First-principles data

When hexagonal ZnIn2S4 [P-3m1] (at a temperature of 300 K) is calculated with r²SCAN+rVV10, the median heat-carrier speed in the least thermally conductive direction is 1.7 km s⁻¹ and the median lifetime of phonons carrying heat along the worst-conducting direction is 54 ps.

When W2SeS3 [Pm] (at a temperature of 300 K) is calculated with r²SCAN+rVV10, the median heat-carrier speed in the least thermally conductive direction is 1.2 km s⁻¹ and the median lifetime of phonons carrying heat along the worst-conducting direction is 120 ps.

We ran r²SCAN on In2Ga3P3S3 [Pmm2] (at a temperature of 300 K) and found that its median group speed of heat-carrying modes in the direction of best heat conduction is 1.8 km s⁻¹ and its median lifetime of phonons carrying heat along the best-conducting direction is 20 ps.

When KNiIO6 [P312] (at a temperature of 300 K) is calculated with r²SCAN, the median group speed of heat-carrying modes in the direction of best heat conduction is 2.6 km s⁻¹ and the median lifetime of phonons carrying heat along the best-conducting direction is 8.6 ps.

We ran r²SCAN on MgHfN2 [Pnma] (at a temperature of 600 K) and found that its median group speed of heat-carrying modes in the direction of best heat conduction is 2.9 km s⁻¹ and its median lifetime of phonons carrying heat along the best-conducting direction is 15 ps.

We ran r²SCAN+rVV10 on Sb2S3 [P21/c] (at a temperature of 300 K) and found that its median heat-carrier speed in the least thermally conductive direction is 1.0 km s⁻¹ and its median lifetime of phonons carrying heat along the worst-conducting direction is 18 ps.

We ran r²SCAN+rVV10 on ScSiSe3 [R-3] (at a temperature of 600 K) and found that its median group speed of heat-carrying modes in the direction of best heat conduction is 2.2 km s⁻¹ and its median lifetime of phonons carrying heat along the best-conducting direction is 10 ps.

When HfAl4C4 [P-3m1] (at a temperature of 600 K) is calculated with r²SCAN, the median group speed of heat-carrying modes in the direction of best heat conduction is 2.7 km s⁻¹ and the median lifetime of phonons carrying heat along the best-conducting direction is 3.3 ps.

We ran r²SCAN on LiCrS2 [P-3m1] (at a temperature of 600 K) and found that its median heat-carrier speed in the least thermally conductive direction is 1.9 km s⁻¹ and its median lifetime of phonons carrying heat along the worst-conducting direction is 2.3 ps.

When UVO5 [Pbcm] (at a temperature of 600 K) is calculated with r²SCAN+U, the median heat-carrier speed in the least thermally conductive direction is 2.0 km s⁻¹ and the median lifetime of phonons carrying heat along the worst-conducting direction is 3.6 ps.

When PtSnF6 [C2/m] (at a temperature of 300 K) is calculated with r²SCAN+rVV10, the median group speed of heat-carrying modes in the direction of best heat conduction is 1.9 km s⁻¹ and the median lifetime of phonons carrying heat along the best-conducting direction is 4.2 ps.

When PdGeSe3 [C2/m] (at 600 K) is calculated with r²SCAN+rVV10, the median group speed of heat-carrying modes in the direction of best heat conduction is 2.1 km s⁻¹ and the median lifetime of phonons carrying heat along the best-conducting direction is 6.3 ps.

We ran r²SCAN+U on MnPtAsO6 [C2/c] (at a temperature of 600 K) and found that its median heat-carrier speed in the least thermally conductive direction is 1.6 km s⁻¹ and its median lifetime of phonons carrying heat along the worst-conducting direction is 6.1 ps.

When MgAl2Se4 [I-42m] (at a temperature of 300 K) is calculated with r²SCAN+rVV10, the median group speed of heat-carrying modes in the direction of best heat conduction is 1.8 km s⁻¹ and the median lifetime of phonons carrying heat along the best-conducting direction is 23 ps.

We ran r²SCAN on sillimanite (Al2SiO5) (at a temperature of 300 K) and found that its median group speed of heat-carrying modes in the direction of best heat conduction is 3.8 km s⁻¹ and its median lifetime of phonons carrying heat along the best-conducting direction is 9.3 ps.

We ran r²SCAN on MnCr2Se4 [C2/m] (at 600 K) and found that its median heat-carrier speed in the least thermally conductive direction is 1.5 km s⁻¹ and its median lifetime of phonons carrying heat along the worst-conducting direction is 4.9 ps.

When AgGa5Se8 [P-42m] (at a temperature of 300 K) is calculated with r²SCAN+rVV10, the median heat-carrier speed in the least thermally conductive direction is 1.5 km s⁻¹ and the median lifetime of phonons carrying heat along the worst-conducting direction is 80 ps.

When LiBC [P63/mmc] (at 300 K) is calculated with r²SCAN, the median group speed of heat-carrying modes in the direction of best heat conduction is 8.7 km s⁻¹ and the median lifetime of phonons carrying heat along the best-conducting direction is 6.4 ps.

When Rb2PtC2 [P-3m1] (at a temperature of 300 K) is calculated with r²SCAN, the median group speed of heat-carrying modes in the direction of best heat conduction is 6.3 km s⁻¹ and the median lifetime of phonons carrying heat along the best-conducting direction is 2.6 ps.

We ran r²SCAN+rVV10 on AuAlTe [C2/m] (at a temperature of 300 K) and found that its median group speed of heat-carrying modes in the direction of best heat conduction is 1.3 km s⁻¹ and its median lifetime of phonons carrying heat along the best-conducting direction is 18 ps.

When Gd2GeI2 [P-3m1] (at a temperature of 300 K) is calculated with r²SCAN+rVV10, the median group speed of heat-carrying modes in the direction of best heat conduction is 1.4 km s⁻¹ and the median lifetime of phonons carrying heat along the best-conducting direction is 23 ps.

We ran r²SCAN+rVV10 on Hf2TiS6 [C2/m] (at a temperature of 300 K) and found that its median heat-carrier speed in the least thermally conductive direction is 1.7 km s⁻¹ and its median lifetime of phonons carrying heat along the worst-conducting direction is 57 ps.

When Ba3CoScO6 [R-3c] (at a temperature of 300 K) is calculated with r²SCAN+U, the median heat-carrier speed in the least thermally conductive direction is 2.2 km s⁻¹ and the median lifetime of phonons carrying heat along the worst-conducting direction is 18 ps.

We ran r²SCAN+U on stibivanite-2M (VSb2O5) (at a temperature of 600 K) and found that its median group speed of heat-carrying modes in the direction of best heat conduction is 1.9 km s⁻¹ and its median lifetime of phonons carrying heat along the best-conducting direction is 2.1 ps.

When AgZnPdF6 [C2/c] (at a temperature of 300 K) is calculated with r²SCAN, the median heat-carrier speed in the least thermally conductive direction is 1.0 km s⁻¹ and the median lifetime of phonons carrying heat along the worst-conducting direction is 4.3 ps.

When HfSeS [P3m1] (at a temperature of 600 K) is calculated with r²SCAN+rVV10, the median group speed of heat-carrying modes in the direction of best heat conduction is 2.2 km s⁻¹ and the median lifetime of phonons carrying heat along the best-conducting direction is 8.9 ps.

We ran r²SCAN+rVV10 on GaS [R-3m] (at a temperature of 600 K) and found that its median heat-carrier speed in the least thermally conductive direction is 1.6 km s⁻¹ and its median lifetime of phonons carrying heat along the worst-conducting direction is 44 ps.

When Ca2BrClF2 [P4mm] (at 300 K) is calculated with r²SCAN+rVV10, the median group speed of heat-carrying modes in the direction of best heat conduction is 2.0 km s⁻¹ and the median lifetime of phonons carrying heat along the best-conducting direction is 3.3 ps.

We ran r²SCAN+rVV10 on BiTeI [P3m1] (at a temperature of 600 K) and found that its median heat-carrier speed in the least thermally conductive direction is 0.81 km s⁻¹ and its median lifetime of phonons carrying heat along the worst-conducting direction is 19 ps.

When LaB2O4Cl [P-1] (at a temperature of 600 K) is calculated with r²SCAN, the median group speed of heat-carrying modes in the direction of best heat conduction is 4.5 km s⁻¹ and the median lifetime of phonons carrying heat along the best-conducting direction is 0.43 ps.

We ran r²SCAN on CaRuO3 [Cmcm] (at a temperature of 600 K) and found that its median group speed of heat-carrying modes in the direction of best heat conduction is 3.0 km s⁻¹ and its median lifetime of phonons carrying heat along the best-conducting direction is 2.3 ps.

When InGa3Se4 [P63mc] (at a temperature of 300 K) is calculated with r²SCAN+rVV10, the median group speed of heat-carrying modes in the direction of best heat conduction is 1.5 km s⁻¹ and the median lifetime of phonons carrying heat along the best-conducting direction is 36 ps.